the reaction MoH2Cp2* → MoH2(cyclo[CCHCHCHCH])(Cp)* + H* on Si-terminated tetragonal MoSi2(112) precovered with 15.7 Si per nm² (cell cross-section 1.65 nm^2) was studied in RPBE//rev-vdW-DF2 (remark: the surface itself rearranges; the layer rearranges into a lower form than its reference; an adsorbed state may be short-lived; the barrier may be far too high, as the path may not begin at the reactant's lowest pose; the search may have missed a lower arrangement of the layer; the layer is metastable), where its activation energy from the adsorbed reactant equals 2.38 eV.